Simulation summary

cubic Ga3Ni8Sn2Zn3 (space group Pm-3m, no. 221), no spin by r2SCAN -> E_f -0.22 eV atom⁻¹
KLaAuSb (space group F-43m) by r²SCAN+rVV10 -> mass per unit volume 7.09 g/cm^3, signed distance to the hull of all other phases (positive above) 171 meV per atom, energy of cohesion 3.72 eV atom⁻¹
triclinic Hf6Lu2O15 (space group P1, no. 1), no spin by r²SCANh -> V/N 11.6 Å^3/atom
orthorhombic CrK3Mn2P3 (space group Cmme, no. 67) by r2SCAN -> total magnetic moment per atom 0.00 μB/atom
trigonal CoNi2O6 (space group P-31m, no. 162) by r²SCAN+rVV10 -> maximum atomic magnetic moment μ_max 0.81 μ_B, saturation magnetisation μ_0M_s 0.00 T, energy of the lowest non-ferromagnetic order relative to the ferromagnetic state -5 meV per magnetic atom
KPaCl6 (space group F-43m) by HSE06 -> calculated direct band gap 4.23 eV
TaCo2Ni7 (space group P4/nmm) by r2SCAN (remark: the magnetic order is undecided) -> total magnetic moment per atom 0.64 μB/atom
ScMgGa (space group P-62m) by r2SCAN -> mass per unit volume 3.74 g/cm^3, signed distance to the hull of all other phases (positive above) 159 meV per atom, energy of cohesion 3.18 eV atom⁻¹, DOS(E_F) 0.54 per eV per atom
tetragonal AlPrSi (space group I41md, no. 109), no spin by PBE -> V/N 22.1 Å^3/atom
monoclinic CsSbSe2 (space group P21/c, no. 14) by mBJ -> calculated difference between the lowest direct gap and the fundamental band gap in mBJ 0.22 eV
spinel CdCr2O4 (space group Fd-3m) by r²SCAN+rVV10 -> E_f -2.17 eV atom⁻¹
monoclinic Gd5La3Mg4Ni6 (space group Cm, no. 8) by r2SCAN -> mass per unit volume 6.49 g/cm^3, signed distance to the hull of all other phases (positive above) 15 meV per atom, energy of cohesion 3.94 eV atom⁻¹, DOS(E_F) 0.79 per eV per atom